First-principles data

Compound; Symmetry; Case; Functional; Remark; Result
Zr2V3Ir; R-3m; -; WC; doubtful: the average over energy may be far from the value at the Fermi level itself, and can even change the other way; electronic density of states near the Fermi level (within about 0.4 eV) 0.904 states/eV per atom
Zr4NiP (101); P4/mcc; 8.1 Å film; r2SCAN meta-GGA; -; "mean NN distance 2.631 angstrom; slab thickness between the outermost nuclei 6.653 angstrom; minimum interatomic distance 2.535 angstrom"